Computed values

r2SCAN+D3 run on β-zirconium nitride chloride finished: computed band gap of a free layer = 2.20 eV